Calculated properties

We ran DFT-PBEsol on S-site Sb (Sb_S) (site 3 of 9) in a sheet of Hf3Zr2S9Te (1 in 18) and found that its work function Φ is 5.41 eV.
When In3Ga2Sn2 (100) (C2/m) (5.1 Å film) is calculated with MS0, the work function Φ is 4.15 eV.
When Ti2FeCoSb2 (110) (I-42d) (6.2 Å film) is calculated with DFT-PBEsol, the work function Φ is 4.22 eV.
We ran DFT-HSE06 on Pt2Ni2Cu5Al (100) (C2) (6.3 Å film) and found that its work function Φ is 4.88 eV.
We ran DFT-r2SCAN on La2RhSn4 (010) (Amm2) (11.5 Å film) and found that its work function Φ is 3.68 eV.
When the (100) surface of SrZnSb2 (I4/mmm) (6.5 Å film) is calculated with DFT-r2SCAN (remark: doubtful: the k-mesh, or the interpolation on it, may be too coarse), the work function Φ is 3.97 eV.
When the (110) surface of Sc3PdAg2 (P4/mmm) (9.4 Å film) is calculated with DFT-PBEsol, the work function Φ is 3.56 eV.
We ran optB88-vdW on the (101) surface of Zr4RuRh (P4/mmm) (15.6 Å film) and found that its work function Φ is 3.32 eV.
We ran HSEsol on EuRh2Ge2 (100) (I4/mmm) (8.2 Å film) and found that its work function Φ is 4.11 eV.
When TiAl2 (100) (Pmmn) (7.7 Å film) is calculated with DFT-r2SCAN, the work function Φ is 3.75 eV.
When Mg2RhSi (11-20) (P63/mmc) (10.4 Å film) is calculated with r²SCAN+rVV10, the work function Φ is 4.32 eV.
We ran DFT-PBEsol on RuRh2Pt (110) (P4mm) (5.7 Å film) and found that its work function Φ is 5.19 eV.
We ran DFT-PBEsol on a neutral Te antisite on the Pt site (Te_Pt) (next to 4 Se and 2 Te) in a sheet of Pt3TaTeSe7 (36-atom cell) (remark: doubtful) and found that its work function Φ is 4.61 eV.
When a thin film exposing the (11-20) face of Zr3O (about 11 Å thick, with Hf for the outermost Zr) is calculated with rev-vdW-DF2, the work function Φ is 3.65 eV.
When a thin film exposing the (100) face of MgLaY (about 8 Å thick) is calculated with DFT-r2SCAN, the work function Φ is 2.88 eV.
We ran DFT-r2SCAN on a thin film exposing the (100) face of MoRu2Ni (about 8 Å thick ({11-20} on the underlying hexagonal axes), with Cu for the outermost Ni) and found that its work function Φ is 4.33 eV.
When Ta2Nb (100) (I4/mmm) (8.2 Å film) is calculated with DFT-r2SCAN, the work function Φ is 3.62 eV.
We ran vdW-DF2 on Y3Fe2B2N3 (100) (I4/mmm) (6.8 Å film) and found that its work function Φ is 3.68 eV.
We ran DFT-PBEsol on Pt3Cu4 (100) (I4/mmm) (4.1 Å film) and found that its work function Φ is 4.99 eV.
We ran BEEF-vdW on Sc3RhNi2Sn3 (10-10) (P-62m) (18.8 Å film) and found that its work function Φ is 3.93 eV.
We ran rev-vdW-DF2 on LaPt3Al2 (110) (Cmcm) (12.7 Å film) and found that its work function Φ is 3.87 eV.
We ran DFT-PBEsol on Ni3GeSi (11-20) (P-6m2) (11.4 Å film) and found that its work function Φ is 4.97 eV.
We ran EV93 on Fe4Co5 (110) (I4/mmm) (11.9 Å film) and found that its work function Φ is 4.27 eV.
When K2IrCl2Br4 (110) (C2/m) (11.5 Å film) is calculated with DFT-PBEsol, the work function Φ is 5.86 eV.
When a neutral Te vacancy defect (v_Te) (site 1 of 3) in a sheet of PtPdTe3Se (24-atom cell) is calculated with rVV10 (remark: doubtful), the work function Φ is 5.47 eV.
We ran N12 on Ta6Zn7 (10-11) (R-3m) (12.8 Å film) and found that its work function Φ is 3.76 eV.
We ran DFT (LDA) on MgAg2Cu (100) (I-4m2) (5.9 Å film) and found that its work function Φ is 4.37 eV.
When the (0001) surface of Ti2Pt3Zn2 (R-3m) (13.2 Å film) is calculated with DFT (LDA), the work function Φ is 4.73 eV.
When Nb5Pd4Au (110) (P4/mmm) (7.9 Å film) is calculated with DFT-HSE06, the work function Φ is 4.15 eV.
We ran DFT-r2SCAN on the (100) surface of dichromium boride (Cr2B) (I4/mcm) (10.2 Å film) (remark: doubtful) and found that its work function Φ is 3.79 eV. When Cr2B (phase not stated) is measured, the work function is 2.46 eV (thermionic emission).
We ran DFT-PBEsol on a thin film exposing the (11-20) face of SrPtAs (about 11 Å thick (on the ordered crystal's own axes), with Na for the outermost Sr) and found that its work function Φ is 4.27 eV.
We ran HSEsol+SOC on LaAg2Zn (11-20) (R-3m) (11.4 Å film) and found that its work function Φ is 3.62 eV.